1. InGaAsSb (P3m1): PBE (remark: doubtful: the cell and its end members may not have kept one structure) ΔE_mix vs. P3m1 Ga₂AsSb and P3m1 In₂AsSb 61.66 meV per atom
2. In3GaAs2Sb2 (P3m1): PBE (remark: doubtful: the cell and its end members may not have kept one structure) ΔE_mix vs. P3m1 Ga₂AsSb and P3m1 In₂AsSb -2.398 meV per atom